Rb2VSe5 (space group C2) | r²SCAN (remark: not the ground state) | lattice constant a 15.33 Å | lattice constant b 7.016 Å | lattice constant c 5.182 Å | density 3.844 g/cm³ | mean distance to the nearest neighbour 2.635 Å | β of the conventional cell 107.0 °
monoclinic GaInScN3 (space group C2, no. 5) | r²SCAN | lattice constant a 5.453 Å | lattice constant b 9.639 Å | lattice constant c 5.403 Å
cubic Al2Ru3La5 (space group I213, no. 199), Ir-on-Ru substitution (Ir(Ru)), site fraction 1/12 | r²SCAN | lattice constant a 9.960 Å | mean distance from the doped site to its 6 nearest neighbours 2.831 Å | change in volume per atom 0.284 %
orthorhombic Ga5InP6 (space group Pmm2, no. 25), Si-on-Ga substitution (Si(Ga)) (site 3 of 3), site fraction 1/10 | GGA-PBEsol | lattice constant a 3.904 Å | lattice constant b 11.82 Å | lattice constant c 5.401 Å | mean distance from the doped site to its 4 nearest neighbours 2.281 Å | change in volume per atom -0.486 %